Q: What does PBEsol ΔSCF on r2SCAN+rVV10 geometries give for a surface Zr atom (bonded to 6 O, and to Cl of the adsorbate; 1.4 Å below the adsorbate-free surface's top heavy atom; one of 4 alike) beside the adsorbed product of the step HfCl3* → HfCl2* + Cl* (earlier: HfCl4 dissociates at its bond to Cl) on clean ($\bar{1}$11) face of ZrO$_2$ in the monoclinic phase (areal coverage of 0.75 per square nanometer) (remark: its lab check passed, but had no case like this; its calibration, in a metal, may not carry over; the product may have lower forms; less sure for a transition metal in a compound)?
A: The Zr 3d5/2 XPS peak position on a binding-energy scale zeroed at the adsorbate-free surface's vacuum level and calibrated with one measured line is 186.57 eV.